Task: estimate the PBEsol result for the band of the bend of SiH bonded to three Si (8 modes per cell) at the reacting site before the step Si-H* + SiCl4 → Si-SiCl3* + HCl on Si(100)-(2×1), with one H on each dimer atom (1.2 nm² cell).
Answer: intensity-weighted centroid of the harmonic frequencies 581 cm-1

Task: estimate the rev-vdW-DF2 result for the band of the bend of OH bonded to Hf and Si (mixed with the wag of NH2 bonded to Hf and N; 2 modes per cell) at the reacting site after the step O-HfCl3* + N2H4 → O-HfCl2(NHNH2)* + HCl (earlier: HfCl4 binds at O-H and loses Cl as HCl) on α-cristobalite SiO2(101) with 4.9 single silanols per nm² (1.6 nm² cell) (remark: such values missed their lab check in r2SCAN+rVV10; the product may have lower forms).
Answer: intensity-weighted centroid of the harmonic frequencies 1033 cm-1